| Formula | Symmetry | Case | Functional | Remark | Result |
|---|---|---|---|---|---|
| clean Ru(0001) surface | - | reaction Ru(tmm)(CO)3 → Ru(tmm)(CO)2* + CO* (Ru(tmm)(CO)3 = tricarbonyl(trimethylenemethane)ruthenium) at a full inhibitor layer of trimethylamine (bound by NMe3 → C3H8N* + ½ H2; 3.2 per nm²), less one molecule per cell,, supercell area of 1.57 nm² | r2SCAN+rVV10 | not checked against measurements; the inhibitors move aside, over an unknown barrier; the top may be a constrained point on the way into the layer | ΔE‡ relative to the separated reactants -0.17 eV; change in transition-state energy on inhibition, inhibited minus uninhibited, most favourable site on each surface 3.76 eV |
| the gas-phase reaction ReO3I → ReO3 + I | - | - | ωB97M(2)//PBE0-D3(BJ) | - | bond dissociation enthalpy at 298 K 290.5 kJ/mol |
| SiH2(NEt2)2 adsorbed on hydroxylated anatase TiO2(001), with 4.7 terminal OH per nm² | - | non-dissociative adsorption, θ = 0.39 nm⁻² | ωB97M-V//r2SCAN+rVV10 | not checked against measurements; the real surface's reconstruction is left out; at best metastable, as a reacted form is lower in r2SCAN+rVV10 | binding energy to the surface (negative if bound) -0.92 eV |
| Al_Sc at the Σ5 (210)[001] STGB in L1₂ Al₃Sc | - | areal concentration: one antisite defect in every 1.12 nm² | DFT-r2SCAN | not checked against measurements | segregation energy at the free surface minus that at the interface per antisite atom (both negative if bound), for the most stable site on either fracture surface -0.41 eV; areal change in work of separation, antisite atom at its most stable site on either fracture surface -0.06 J m⁻²; ΔE_seg (free surface) for an antisite atom moving from a bulk Al₃Sc substitutional site to its lowest-energy site on either fracture surface, negative if bound -0.85 eV |
| amorphous In-Ga-Zn oxide (In:Ga:Zn = 2:2:1) | - | O atom (of a hydroxyl; neighbours Ga at 1.86 Å (which has 4 O), In at 2.09 Å (6 O); H at 1.034 Å; 1.03 Å from the defect) at interstitial H (charge +1; as a hydroxyl; nearest metals Ga at 2.5 Å, Ga at 2.5 Å, In at 2.6 Å, Ga at 2.7 Å and In at 3.1 Å) | LAK on r2SCAN geometries | such values missed their lab check; a learned potential made the glass | oxygen-17 quadrupolar coupling C_Q 5.59 MHz; asymmetry ηQ of the quadrupole coupling tensor 0.33 |
| the gas-phase reaction Nb(NtBu)(OMe)3 → Nb(NtBu)(OMe)2 + OMe | - | - | r2SCAN-D4//PBE0-D3(BJ) | not checked against measurements | bond dissociation enthalpy at 298 K 427.2 kJ/mol |
| beta-Si3N4 | P63/m | interstitial Pt, charge +1, spin 1/2, about Ci symmetry, nucleus: Si with 4 N at 1.71 to 1.77 Å, 2.82 Å from the atom with the most spin, mean of 2 alike | r2SCAN on HSE06 geometries | - | Voronoi spin population of the atom -0.002 electrons |
| low-density amorphous InGaZnO₄ (5.53 g/cm³) | - | O atom (bonded to 1 In, 1 Ga and 1 Zn at 1.81 to 2.12 Å), defect-free, melt-quenched sample 6 | DFT-r2SCAN | such values missed their lab check; a learned potential made the glass | oxygen-17 quadrupolar coupling C_Q 4.16 MHz; asymmetry ηQ of the quadrupole coupling tensor 0.82 |
| the reaction Ti(C6H6)* → Ti* + C6H6* on Si-terminated C54-TiSi2(111) | - | - | rev-vdW-DF2 | this method missed its lab check; only an estimate, as no saddle converged | activation energy from the adsorbed reactant 1.53 eV |
| cubic (zinc blende) AlN with compensating V_cation and V_N at 4.17% and 4.17% of their respective sublattices | - | σ = 0, Al₄₆N₄₆ supercell | DFT-PBEsol | not checked against measurements | relative energy (wurtzite phase = 0) 79.0 meV per formula unit |
| 3C-SiC | F-43m | interstitial N, 3C polytype, charge +2, spin 1/2, about C2v symmetry, nucleus: Si with 4 C at 1.86 to 1.89 Å, 5.3 Å from the atom with the most spin, mean of 4 alike | r2SCAN on HSE06 geometries | the isotropic part lacks core polarization | ²⁹Si isotropic hf coupling (Axx + Ayy + Azz)/3 -6.42 MHz; A_dip(²⁹Si) (A∥ = A_iso + 2A_dip) -1.12 MHz |
| the gas-phase ion-pair formation e⁻ + Rh(C2H4)(CO) → Rh(C2H4)⁻ + CO⁺ + e⁻ | - | - | r2SCAN-D4//ωB97X-D3(BJ) | not checked against measurements | thermochemical threshold Eth(0 K) 15.29 eV |
| SiOCH, modeled as methylated amorphous SiO₂ with 2.8 Si-CH₃ and 1.4 OH per nm² | - | RuO4 adsorbed on a full inhibitor layer of pivalic acid (bound by tBuCOOH + OH* → C5H9O2* + H2O; 0.7 per nm²), 1.45 nm² periodic slab, gas held at 10 Pa | transition-state theory on optB88-vdW//r2SCAN+rVV10 | not checked against measurements; one patch of a glass that a learned potential made; the slab may have a lower form; with estimated vibrations | log10 θ_mol,eq (fractional, non-reactive) at 250 °C -5.4 |
| reaction Al(N(CH3)2)(CH3)* → Al(CH3)* + N(CH3)2* on Mo(111) | - | - | rev-vdW-DF2 | this method missed its lab check | activation energy from the adsorbed reactant 0.46 eV |
| gallium-doped wurtzite Al₀.₇₅Sc₀.₂₅N (25% of cation sites) | - | zero stress, one Al₂₄Sc₁₂Ga₁₂N₄₈ special quasirandom structure (SQS) | DFT-r2SCAN | the same calculation in r2SCAN+rVV10 missed its lab check | ordinary component of the high-frequency dielectric tensor, E ⊥ c 5.05; high-frequency dielectric constant parallel to the c axis 5.24 |
| unsupported 6-cation-layer slab model of the rutile (P42/mnm) SnO₂ (101) surface | - | 1 NH₃ adsorbed on each surface per 27 Å² cell | r2SCAN+rVV10 | not checked against measurements | cation Bader charge averaged over cation layer 1 on both sides (layer 1 = outermost) 2.49 e; cation Bader charge averaged over cation layer 2 on both sides (layer 1 = outermost) 2.60 e; cation Bader charge averaged over cation layer 3 on both sides (layer 1 = outermost) 2.60 e |
| gas-phase reaction Mo(CH2CHCH2)4 → Mo(CH2CHCH2)2(CH2CHCH) + CH3CHCH2 | - | - | r2SCAN-D4//PBE0-D3(BJ) | the same calculation in ωB97M-V missed its lab check on main-group barriers | activation enthalpy of an individual reaction step at 298 K 220.5 kJ/mol |
| monoclinic (P21/c) Hf0.5Zr0.5O2 with Ga on 6.25% of the cation sites and Ta on 6.25% of the cation sites | - | stress-free, one quasi-random Hf14Zr14Ga2Ta2O64 cell | DFT (LDA) | not checked against measurements | average high-frequency dielectric constant ε∞ 5.18 |
| otherwise hydrogen-terminated Ge(110) surface | - | reaction SiH2Cl* → SiH* + HCl(g) (elimination from an adsorbed fragment; the group's Cl leaves with one of its own H atoms) at two bonded surface atoms (Ge-SiH2Cl and Ge-H), surface supercell of 1.36 nm² | ωB97M-V//r2SCAN+rVV10 | not checked against measurements | barrier height 3.21 eV; energy barrier of the reverse surface reaction, from adsorbed products 0.37 eV; overall energy barrier including desorption (largest rise from any state to a later one) 3.21 eV |
| ceria (CeO2) | Fm-3m | F on O's site, with the pure elements as reservoirs | rev-vdW-DF2 with HSE06 band edges | not checked against measurements | E_form (EF at midgap) -1.80 eV; thermodynamically stable charge state at EF = E_VBM + Eg/2 1 e |
| gas-phase protolysis Ni(CH2CHCH2)Cp + N2H4 → Ni(CH2CHCH2)(NH2NH) + CpH | - | - | transition-state theory with Eckart tunneling on ωB97M-V//ωB97X-D3(BJ) | this method missed its lab check on rates | log₁₀ reaction probability per collision (100 °C, high-pressure limit) -20.6; log₁₀ reaction probability per collision (200 °C, high-pressure limit) -17.3; log₁₀ reaction probability per collision (300 °C, high-pressure limit) -15.2; log₁₀ reaction probability per collision (400 °C, high-pressure limit) -13.6 |
| wurtzite AlN co-doped with Mg on 8.33% of cation sites and O on 8.33% of anion sites | - | zero stress, one Al₄₄Mg₄N₄₄O₄ special quasirandom structure (SQS) | r2SCAN+rVV10 | - | mean Z* of Al normal to the c axis 2.52 e; mean Born dynamical charge of Al along [0001] or [001] (c axis) 2.68 e; mean Z* of Mg normal to the c axis 1.92 e; mean Born dynamical charge of Mg along [0001] or [001] (c axis) 2.01 e; mean Z* of N normal to the c axis -2.49 e; mean Born dynamical charge of N along [0001] or [001] (c axis) -2.64 e |
| RhHCl₂* dissociation to RhCl₂* + H* on the RhAl(110) surface exposing both Al and Rh | - | - | rev-vdW-DF2 | - | Rh-H bond length in the transition state (breaking bond) 1.97 Å; magnitude of the imaginary frequency at the transition state in the rigid-slab approximation 508 1/cm; q_Bader(ads) at the TS -1.65 e; ΔE_ZPE‡ for the forward reaction -0.07 eV |
| one molecule of HCl on a freestanding graphene monolayer missing two fused six-membered rings (10 atoms), with one hydrogen atom on each of the 8 pore-edge atoms | - | - | HSE06-D3(BJ) on r2SCAN+rVV10 geometries | r2SCAN+rVV10 missed its lab check on the few such cases measured; partly strain, at r2SCAN+rVV10's lattice constant | permeation transition-state energy relative to the gas phase 0.30 eV; diffusion barrier through the sheet, starting from the physisorption site 0.53 eV |